First-principles data

- (101) surface of α-cristobalite SiO2 with 4.9 single Si-OH groups per nm², reaction O-[C3H9Si]* + MoCl5 → O-MoCl4* + [C3H9Si]Cl at a full inhibitor layer of (dimethylamino)trimethylsilane (bound by SiMe3(NMe2) + H* → SiC3H9* + C2H7N; 2.5 per nm²), less one molecule per cell,, 1.63 nm² cell: r²SCAN+rVV10 (remark: an unconfirmed saddle) Bader charge of the reacting O atom at the transition state -1.46 e, Bader charge of the reacting Si atom at the transition state 2.83 e, Bader charge of the reacting Mo atom at the transition state 2.20 e, Bader charge of the reacting Cl atom at the transition state -0.51 e
- GaN(0001) with every outermost Ga atom capped, 75% by OH and 25% by H2O, reaction O-H* + MoO2Cl2 → O-MoO2Cl* + HCl, 1.05 nm² cell: r²SCAN+rVV10 (remark: other bonds change too; the polar slab has an unscreened field; the slab has a lower form) Bader charge of the reacting O atom at the transition state -1.21 e, Bader charge of the reacting H atom at the transition state 0.49 e, Bader charge of the reacting Mo atom at the transition state 2.68 e, Bader charge of the reacting Cl atom at the transition state -0.56 e
- clean Ru(0001), reaction [C6H5O]* + Ru(tmm)(CO)3 → [C6H5O]Ru(tmm)(CO)2* + CO (Ru(tmm)(CO)3 = tricarbonyl(trimethylenemethane)ruthenium) at a full inhibitor layer of phenol (bound by phenol → C6H5O* + ½ H2; 2.5 per nm²), 1.57 nm² cell: r²SCAN+rVV10 Bader charge of the reacting O atom at the transition state -1.19 e, Bader charge of the reacting Ru atom at the transition state 0.85 e, Bader charge of the reacting C atom at the transition state 1.14 e
- clean W(110), reaction C3H7O* + H2 → iPrOH + H* at a full inhibitor layer of isopropanol (bound by iPrOH → C3H7O* + ½ H2; 4.0 per nm²), 1.48 nm² cell: r²SCAN+rVV10 Bader charge of the reacting O atom at the transition state -1.16 e
- amorphous WO3 with 4.1 OH per nm² (a model of tungsten's native oxide), carrying the product of O-H* + Ru(dmbd)(CO)3 → O-Ru(CO)3(dmbd·H)*, reaction Ru(CO)3(dmbd·H)* + H2 → RuH(CO)3(dmbd·H)* + H* (with that H on an atom that held the fragment), 1.46 nm² cell: r²SCAN+rVV10 (remark: an unconfirmed saddle; one patch of a glass that a learned potential made) Bader charge of the reacting O atom at the transition state -1.04 e, Bader charge of the reacting Ru atom at the transition state 0.97 e
- aminated monoclinic HfO2(001), with 3.8 bridging NH2 and 3.8 bridging OH per nm², reaction Hf(NMe2)4 → HfC8H24N4(H)* (in which the surface's O-H bond parts, with what it took from the surface in brackets; Hf(NMe2)4 = tetrakis(dimethylamido)hafnium), 1.06 nm² cell: r²SCAN+rVV10 (remark: crowded by its periodic images; the slab has a lower form) Bader charge of the reacting O atom at the transition state -1.32 e, Bader charge of the reacting H atom at the transition state 0.56 e, Bader charge of the reacting N atom at the transition state -1.23 e
- OH-terminated wurtzite ZnO(0001) with a bridging hydroxyl density of 5.6 nm⁻², reaction O-H* + Hf(NMe2)4 → O-Hf(NMe2)3* + HNMe2 (Hf(NMe2)4 = tetrakis(dimethylamido)hafnium) at a full inhibitor layer of (dimethylamino)trimethylsilane (bound by SiMe3(NMe2) + H* → SiC3H9* + C2H7N; 2.8 per nm²), less one molecule per cell,, 1.44 nm² cell: r²SCAN+rVV10 (remark: other bonds change too; the polar slab has an unscreened field) Bader charge of the reacting O atom at the transition state -1.30 e, Bader charge of the reacting H atom at the transition state 0.56 e, Bader charge of the reacting Hf atom at the transition state 2.53 e, Bader charge of the reacting N atom at the transition state -1.19 e
- amorphous Al2O3 with adsorbed O-Co(C5H5)* (OH density 7.2 per nm²) from the reaction of cobaltocene (CoCp2) with O-H* that releases cyclopentadiene, reaction Co(C5H5)* + H2 → CoH(C5H5)* + H* (with that H on an atom that held the fragment), 1.11 nm² cell: r²SCAN+rVV10 (remark: one patch of a glass that a learned potential made; the precursor's own reaction is doubtful; the reference surface isn't in its lowest form; the slab has a lower form) Bader charge of the reacting O atom at the transition state -1.56 e, Bader charge of the reacting Co atom at the transition state 0.80 e